Simulation summary

Within LAK on r²SCAN geometries, an O atom (bonded to 2 In, 1 Ga and 1 Zn; 3.73 Å from the defect) at interstitial H (charge -1; as a hydroxyl; nearest metals In at 2.5 Å, Ga at 2.6 Å, In at 2.8 Å, In at 2.8 Å and Zn at 2.9 Å) in InGaZnO4 in a low-density amorphous state at 5.53 g/cm³ (remark: such values missed their lab check; a learned potential made the glass; it may ionize in a larger cell; metals trap two of the electrons, and in HSE06 such forms are almost never as stable as charge +1) is found to have a quadrupole coupling C_Q of ¹⁷O of 4.59 MHz.